Calculated properties

Compound  Symmetry  System  Method  Remark  Result
CaSc2MoO6  R3  N substituting for O (4-fold site), 1 in 24  DFT (PBEsol)  -  substitution energy 2.95 eV
monoclinic Ru5Rh2Al7  P2/m, no. 10  copper substitutional on ruthenium (site 2 of 3), 1 out of 10  r2SCAN+SOC  -  density of states within about 0.4 eV of the Fermi level 0.479 states/eV per atom
cubic RhZn7  Fm-3m, no. 225  neutral zinc-on-rhodium antisite, supercell size: 32 atoms, chemical potential limit: Zn-rich  r2SCAN meta-GGA  -  formation energy 0.22 eV
tetragonal ordered FeS0.5Se0.5  P4mm, no. 99  neutral vacant iron site, pure-element reservoirs, 32-atom supercell  SevenNet-l3i5 (machine-learned potential)  doubtful: it includes the strain energy of another functional's geometry  formation energy 1.02 eV